Simulation summary

According to PBEsol ΔSCF on HSE06 geometries, a Hf atom (bonded to 1 H at 1.97 Å, 5 O at 1.98 to 2.36 Å and 1 Si at 2.79 Å; bonded to the added H; 1.3 Å into the amorphous HfO2 from the interface) at an O vacancy with added H (charge -1; 1.6 Å into the amorphous HfO2 from the interface) in a stack of a-HfO₂/a-SiO₂ stack (remark: atoms' shifts narrowly missed their lab check; one small model of the interface; includes a wider rearrangement of the stack; atoms move off their sites; the frozen core made Hf's shifts 21% too large in test molecules) has an EB(Hf 4f, with defect) − EB(Hf 4f, same atom without defect) of -0.62 eV, a Hf 4f initial-state shift referenced to the same atom without the defect of -0.31 eV and a final-state relaxation contribution to the Hf 4f BE shift vs. the same atom with no defect of -0.31 eV.
At the PBEsol ΔSCF on r2SCAN geometries level, a defect pair of Ba on the Hf site and F on the O site in monoclinic HfO₂ (No. 14) (charge -1, on the O site with 3 Hf at 2.04 to 2.14 Å, atom: Hf with 6 O at 2.04 to 2.21 Å and 1 F at 2.05 Å, 2.1 Å from the defect) (remark: such values missed their lab check, which had only other elements; the frozen core may make Hf's shifts 10 to 20% too large) shows a Hf 4f binding energy shift with respect to the pristine bulk of 0.11 eV.